Calculated properties

At the r2SCAN level, Sn2Ge4TeSe5 (space group P1) (remark: doubtful: it includes the strain energy of another functional's geometry) shows an energy of mixing from SnGe2Te3 and SnGe2Se3 in the Cm structure of 2.648 meV/atom.